DFT results

HfZr3N4 (R-3m); PBEsol; density of states within about 0.4 eV of the Fermi energy: 0.304 states/eV per atom
Ba₂O₆TaTi (No. 123); PBEsol; density of states within about 0.4 eV of the Fermi energy: 0.212 states/eV per atom
Ag₂AuIn (No. 22); PBE+D3(BJ); density of states within about 0.4 eV of the Fermi energy: 0.287 states/eV per atom
fluorite-type Al2Cu (Fm-3m); PBEsol; density of states within about 0.4 eV of the Fermi energy: 0.272 states/eV per atom
B19′ NiTi, under -1.5% of biaxial strain in the (010) plane; revPBE; density of states within about 0.4 eV of the Fermi energy: 0.922 states/eV per atom
BCuLaO₅Sr (No. 100); PBEsol; density of states within about 0.4 eV of the Fermi energy: 0.098 states/eV per atom
L12 NbZn₃; SCAN; density of states within about 0.4 eV of the Fermi energy: 0.328 states/eV per atom
A15 Nb₃Sn, point defect Zn_Sn, 12.5% Zn; PBEsol; density of states within about 0.4 eV of the Fermi energy: 1.177 states/eV per atom
CHfNZr (No. 166), neutral point defect Hf_Zr, 32-atom cell; PBEsol; density of states within about 0.4 eV of the Fermi energy: 0.233 states/eV per atom
MoHfS4 (P-6m2), Bi substituting for S (next to 3 Mo), 25% Bi; LDA (VWN); density of states within about 0.4 eV of the Fermi energy: 0.562 states/eV per atom
CaAl2Si2 (P-3m1), Ga substituting for Al, 8.33% Ga; RPBE; density of states within about 0.4 eV of the Fermi energy: 0.137 states/eV per atom
δ-H₂Ti (No. 225), point defect Fe_Ti, 1 in 8; TPSS; density of states within about 0.4 eV of the Fermi energy: 0.448 states/eV per atom; spin polarisation in the vicinity of the Fermi level: -23.44 %; net μ_spin per cell: 1.739 μ_B; maximum site-projected spin moment: 2.246 μ_B
C₃MoSi₂ (No. 156), neutral point defect V_Mo (site 1 of 2), 48-atom cell; revPBE; density of states within about 0.4 eV of the Fermi energy: 0.295 states/eV per atom
MoS₄Ti (No. 187), point defect Cl_S (next to 3 Mo), 1 in 16; GFN1-xTB (tight binding) (remark: doubtful: it relaxed to a cell whose proportions differ from the given one's by over 8%); density of states within about 0.4 eV of the Fermi energy: 0.339 states/eV per atom
Ca₂Cu (No. 62); r²SCAN; density of states within about 0.4 eV of the Fermi energy: 0.718 states/eV per atom
δ-AuSn; PBE; density of states within about 0.4 eV of the Fermi energy: 0.352 states/eV per atom
SiSnTe (No. 129), point defect Br_Te, 1 in 8; optB86b-vdW; density of states within about 0.4 eV of the Fermi energy: 0.400 states/eV per atom
F₆LiPt (No. 148), point defect Ge_Pt, 1 in 4; PBE (remark: doubtful); density of states within about 0.4 eV of the Fermi energy: 0.617 states/eV per atom
CMoN₂Ti₂ (No. 187), point defect P_N, 1 in 8; LDA; density of states within about 0.4 eV of the Fermi energy: 0.568 states/eV per atom
Co₅Pd₂ (No. 166); PBE; density of states within about 0.4 eV of the Fermi energy: 1.091 states/eV per atom; spin polarisation in the vicinity of the Fermi level: -66.35 %; maximum site-projected spin moment: 1.863 μ_B
Al₂Ir (No. 123), neutral point defect Hᵢ, 24-atom cell; PW91; density of states within about 0.4 eV of the Fermi energy: 0.278 states/eV per atom
N₃NbTa₂ (No. 174); LDA; density of states within about 0.4 eV of the Fermi energy: 0.125 states/eV per atom
CHfNNb (No. 160), neutral point defect V_N, 28-atom cell; PBE; density of states within about 0.4 eV of the Fermi energy: 0.357 states/eV per atom
IrO₂ (No. 65), neutral point defect V_Ir (site 2 of 2), under +1% of biaxial strain in the (110) plane, 24-atom cell; r²SCAN; density of states within about 0.4 eV of the Fermi energy: 0.566 states/eV per atom